Within r2SCAN on r2SCAN+rVV10 geometries, a free-standing (111) film of 6 cation layers cut from monoclinic (P21/c) HfO2 (bare, doped with 1 Al for Hf and 1 interstitial H per 49 Å² cell, dopants in the outermost cation layer) (remark: not checked against measurements) is found to have a dopant solution energy (sources: corundum and H2O, sink: monoclinic HfO2) of -0.052 eV per Al and a change in vacuum-level offset upon doping (face nearer the dopants minus far face) of -0.53 eV.

Within one-shot HSE06 on r2SCAN+rVV10 orbitals and geometries, a vacuum-separated ZrO2 (100) slab containing 6 cation planes and constructed from the non-centrosymmetric orthorhombic structure (space group Pca2_1) (polar axis c, 1×2 cell, bare, 1 Al for Zr and 1 F for O per 51 Å² cell, dopants in the outermost cation layer) (remark: not checked against measurements; the doped film is only metastable) is found to have an Al solution energy with corundum Al2O3 and HF as sources and monoclinic ZrO2 and H2O as sinks of -1.549 eV per Al.